Compound & Space group & Case & Method & Volume [Å³/atom] \\
\hline
Sn$_2$Si$_7$C & R3m & - & r2SCAN & 21 \\
Tl$_2$PdSe$_2$ & Immm & - & PET-OMAD-S (machine-learned potential) & 25 \\
MgHf$_4$N$_5$ & I4/m & uniaxial [001] strain of -0.75% & r2SCAN & 11 \\
Hf$_3$Mo$_2$C$_2$N$_3$ & R3m & at a pressure of 7.5 GPa & SevenNet-l3i5 (machine-learned potential) & 11 \\